DFT results

With RPBE on r²SCAN+rVV10 geometries, we obtain for a shorted SrRuO3(001)/PbTiO3(001)/SrRuO3(001) MFM stack (tetragonal P4mm ferroelectric, RuO2 electrode termination) (17 cation planes thick, ending in PbO, cubic perovskite SrRuO3 strained to fit the film, abrupt single-domain model, with La in place of all the outermost cations at its top interface, polarized away from the top interface, reached by spontaneous reversal from the opposite polarity) (remark: the same calculation in HSE06 missed its lab check; sensitive to spin; carriers spilled into the film in r2SCAN+rVV10, so barriers and fields reflect a pinned band edge, not the interface) an electron barrier height for polarization directed away from the interface of 0.58 eV, an electron injection barrier at the electrode to which the polarization points of -0.13 eV, a p-type Schottky barrier with polarisation pointing away from the interface of 1.17 eV and a hole injection barrier at the electrode to which the polarization points of 1.88 eV.

With r2SCAN meta-GGA, we obtain for a Zn atom (bonded to 4 O; 3.52 Å from the defect) at an O vacancy (charge +2; the missing O was bonded to 2 Ga and 1 Zn; nearest metals Ga at 1.9 Å, Zn at 2.2 Å, Zn at 3.3 Å, Zn at 3.5 Å and Zn at 3.5 Å) in a-Ga-Zn-O (cation ratio Ga:Zn = 1:5) (remark: not checked against measurements; a learned potential made the glass; includes a lasting rearrangement of the glass; without the cell's charged background, about 0.2 eV higher per unit of positive charge; with the core hole its sign may differ) a ΔEB(Zn 1s, initial state) with respect to the pristine-film Zn average of -0.24 eV and a Zn 1s binding energy shift without final-state effects, relative to the same atom in the absence of the defect of 0.20 eV.

With r²SCAN+rVV10, we obtain for the reaction O-H* + Mn(iPr-amd)2 → O-Mn(iPr-amd)* + HiPr-amd (first ligand exchange; iPr-amd = N,N'-diisopropylacetamidinato) on α-phase Al2O3(0001) surface after hydroxylation, with an areal density of bridging OH of 15.3 nm⁻² (surface cell area 1.37 nm²) (remark: this method missed its lab check on barriers; crowded by its periodic images) an Ea (relative to the adsorbed state) of 0.32 eV, a saddle-point energy relative to the separated reactants of -1.05 eV and an activation energy of the reverse reaction starting from the adsorbed products of 0.04 eV.

Calculations on a short-circuited CoSi2(001)/Hf0.5Zr0.5O2(001)/CoSi2(001) capacitor with a ferroelectric Pca2_1 film and Si-terminated electrodes (8 cation planes thick, ordered alloy, fluorite-type CoSi2 strained to fit the film, abrupt single-domain model, polarization counted from cubic fluorite, with 1/2 O added and 1/2 H added for each outermost cation at its top interface) with PBEsol with a finer k-mesh on r²SCAN+rVV10 geometries (remark: not checked against measurements; the electrode is strained by up to 5.1%; an electrode reconstructed) yield an energy difference between polarization states (up minus down) of 0.34 J/m².

With RPBE-D3//r²SCAN+rVV10, we obtain for HCOOH adsorbed on amorphous HfO2 with 6.7 F per nm² (coverage 0.84 per nm², intact) (remark: not checked against measurements; one small patch, and a learned potential made the glass; the surface is metastable, as it has a lower form; at best metastable, as a reacted form is lower in r2SCAN+rVV10; a bond of the surface opens) an E_slab+ads − E_slab − E_ads,free of -1.23 eV.

Calculations on the surface reaction cod* → cyclo[CCH2CH2CHCHCH2CH2CH]* + H* on the (100) facet of Ir (cod: 1,5-cyclooctadiene) with rev-vdW-DF2 yield a C-H bond length in the transition state (breaking bond) of 1.51 Å, a magnitude of the imaginary vibrational wavenumber at the saddle point, slab kept rigid of 974 cm-1, a transition-state net Bader charge of the adsorbate of -0.11 e and a ZPE difference between transition state and initial state of -0.19 eV.

Calculations on He diffusing interstitially in cobalt monosilicide (space group P213, cubic) with PBEsol + harmonic transition-state theory on rescaled r²SCAN geometries and vibrations (remark: not checked against measurements; most of the impurity would be trapped at vacancies, so a measured diffusivity would be lower) yield a common logarithm of the diffusion constant in m² s⁻¹ at 100 °C of -10.7, a common logarithm of the diffusion constant in m² s⁻¹ at 400 °C of -9.2, a common logarithm of the diffusion constant in m² s⁻¹ at 800 °C of -8.5, an effective activation energy of diffusivity, −kB d(ln D)/d(1/T), at 400 °C of 0.26 eV and a log10 D0 (D0 in m²/s, T = 400 °C) of -7.2.

Calculations on S-doped 2H-MoTe2 (P63/mmc) with 2.08% of Te sites substituted (5.4×10²⁰ cm⁻³) (bulk vdW solid, neutral dopant array, undoped-host lattice parameters from r2SCAN+rVV10, site point group 3m) with r²SCAN+rVV10 (remark: not checked against measurements) yield an interatomic distance from S averaged over its first nearest neighbors (1NN) of 2.417 Å, a displacement Δr of S relative to the host lattice site of 0.39 Å and an average nearest-neighbor distance of the replaced atom in the undoped crystal of 2.722 Å.

With r²SCAN+rVV10//rev-vdW-DF2, we obtain for CH2OH* on Rh(111) at an acac precoverage of 1.9 nm⁻² (1.57 nm² cell, acac: acetylacetonate) (remark: the same calculation in rev-vdW-DF2 missed its lab check on clean surfaces; the slab's lower magnetic state isn't used) a formation energy taking CH4(g), H2O(g) and H2(g) as reference states of 0.78 eV.

With HSE06 hybrid DFT, we obtain for a S vacancy in zinc-blende ZnS (space group F-43m, cubic) (spin magnetic moments of 1 and 0 μB in charge states +1 and 0, respectively) (remark: one charge is never the lowest (negative U); such energies were too low in their lab check) a vertical emission energy for radiative capture of an electron by the defect in charge state +1 of 0.89 eV and a vertical photoionization energy for hole emission from charge state +1 of 2.49 eV.

Calculations on the etch step (*Si)(*SiH)2Si• + CH2F2(g) → (*Si)(*SiH)2SiF + CH2F(g) (the dangling bond taking F from CH2F2) on Si(110), with one H on each top Si atom (1.25 nm² cell) with HSE06-D3(BJ)//r²SCAN+rVV10 with a ωB97M-V cluster correction (remark: not checked against measurements) yield a binding energy of the reactant to the surface (negative if bound) of -0.13 eV, a ΔE (separated reactants → separated products) of -0.60 eV, a reaction energy from separated reactants to adsorbed products of -0.71 eV and a desorption energy E_des of the volatile product of 0.11 eV.

With r²SCAN+rVV10, we obtain for a 2-atom Co cluster on α-cristobalite SiO2(101) with 4.9 Cl per nm² (lowest flat-lying form) (remark: the flat form may be barely stable, or a saddle) a r_min(Co-Co) within the cluster of 2.20 Å, a d_min to surface Cl of 2.39 Å, an overall charge state of the cluster from Bader charge analysis of 0.12 e, a total Hirshfeld spin moment of the cluster of 4.0 Bohr magnetons and an E_adh (vs. isolated cluster at its as-adsorbed geometry, positive if bound) of 0.83 eV.